Crystal, Symmetry, Case, Functional, Lowest optical phonon at the zone centre (negative if imaginary) [cm⁻¹]
tetragonal titanium dihydride, -, +0.8% (001) biaxial strain, PBEsol, 1132
CoNiAl2, #123, -, MACE-MPA-0 (machine-learned potential), 160.7
Mo2S3Se, P3m1, -1.5% uniaxial strain along [1-100], PBE+D3(BJ), 34.30
wurtzite cadmium selenide, -, -1.2% (0001) biaxial strain, PBE, 31.38
W6Mo, #69, -, PET-OMat-S (machine-learned potential), 56.74
Sr2ScTaO6, #123, -, SevenNet-l3i5+D3(BJ) (machine-learned potential), -52.49
NaCl-type lanthanum antimonide, -, +0.5% (001) biaxial strain, PBE, 113.2
ZrHfN2, #187, -, PET-OMat-S (machine-learned potential), 144.9
Hf2S3Se, -, "two-dimensional (2D) nanosheet, +0.75% in-plane uniaxial strain perpendicular to the shortest lattice vector", PET-OMat-S+D3(BJ) (machine-learned potential), 48.05
BaRbFe4As4, #65, -, SevenNet-l3i5 (machine-learned potential), 72.74
Sn3PbO4, -, "two-dimensional (2D) nanosheet, +1.6% in-plane uniaxial strain perpendicular to the shortest lattice vector", PET-MAD-S 1.6 (machine-learned potential), 62.64
BaCd2P2, P-3m1, -, PBE, 67.26
LaYP2, #123, -, PET-MAD-S 1.6 (machine-learned potential), 100.9
Ca2In2O5, C2/c, -, SevenNet-l3i5 (machine-learned potential), -177.3
MgZnO2, R-3m, +1.6% biaxial strain in the (0001) plane, rigid-ion Morse (force field), 183.4
PbB2SiO6, #148, -, MACE-MPA-0 (machine-learned potential), 83.16
Ti3MoSi3Ge, Pm, -, PET-MAD-S 1.6 (machine-learned potential), 118.2
CaRh2, Fd-3m, at 2.5 GPa, PBE, 92.03
zirconium titanate, #12, +0.75% (010) biaxial strain, PET-OMat-S (machine-learned potential), 100.9
trigonal Se, P3221, -0.8% biaxial strain in the (0001) plane, PBE+D3(BJ), 127.6
Ti2Ni2AlP, #160, -, PET-OMat-S (machine-learned potential), 144.3
Cr2SSe, #156, -, PBEsol, 31.20
1T-hafnium disulphide, -, -, optB88-vdW, 147.6
ZnSnO2, #99, -, SevenNet-l3i5+D3(BJ) (machine-learned potential), 136.2